Calculated properties

## CdHg$_3$S$_2$Se$_2$ (space group No. 35)
PBEsol+D3(BJ) results
remark: doubtful: it includes the strain energy of another functional's geometry
alloy formation enthalpy from the P$\bar{4}$3m parent compounds CdHg$_3$Se$_4$ and CdHg$_3$S$_4$: 4.416 meV/atom